formula & space group & case & method & remark & result & measured \\
\hline
rhombohedral K$_2$MnGeF$_6$ & R$\bar{3}$, rhombohedral & Al$_{Ge}$, 1 in 4 & GGA-PBEsol & - & largest spin moment on one atom 4.269 μB & - \\
rhombohedral potassium thulium sulfide KTmS$_2$ & R$\bar{3}$m, rhombohedral & - & HSE12 & - & largest spin moment on one atom 1.998 μB & - \\
rhombohedral potassium gadolinium telluride KGdTe$_2$ & R$\bar{3}$m, rhombohedral & (11$\bar{2}$0) facet, 8.9 Å film & HSE12 & - & largest spin moment on one atom 7.092 μB & - \\
trigonal lithium strontium copper fluoride LiSrCuF$_6$ & P312, trigonal & - & r²SCAN & - & largest spin moment on one atom 1.238 μB & - \\
monoclinic magnesium vanadium oxide Mg$_3$VO$_4$ & P2/c, monoclinic & - & r²SCAN & - & largest spin moment on one atom 2.291 μB & - \\
GdLuO3 & Pnma & - & PBEsol+SOC & - & largest spin moment on one atom 6.738 μB; largest orbital moment on one atom, in size 0.018 μB & - \\
orthorhombic cesium neodymium mercury selenide CsNdHgSe$_3$ & Cmcm, orthorhombic & - & PBEsol+SOC & doubtful & largest spin moment on one atom 2.920 μB; largest orbital moment on one atom, in size 1.957 μB & - \\
double perovskite Ca$_2$FeOsO$_6$ & P2$_1$/c, monoclinic & - & SOGGA & doubtful & largest spin moment on one atom 3.676 μB & - \\
monoclinic iron niobium oxide FeNb$_2$O$_6$ & C2/m, monoclinic & (001) facet, 11.9 Å film & GGA-PBEsol & - & largest spin moment on one atom 3.305 μB & - \\
cubic Ni$_2$GeO$_4$ & Fd$\bar{3}$m, cubic & - & PBEsol+U & - & largest spin moment on one atom 1.792 μB & ordered moment = 2.2 μB (cubic, for Ni, 4.2 K) \\
trigonal tungsten chromium nitride W$_5$CrN$_6$ & P3m1, trigonal & Va$_{W}^{0}$ (site 5 of 5), 48-atom cell & HISS & - & largest spin moment on one atom 2.225 μB & - \\
Ag2Cr2SiS6 & C2/m & (010) surface, 5.1 Å film & r²SCAN & not the ground state & largest spin moment on one atom 3.060 μB & - \\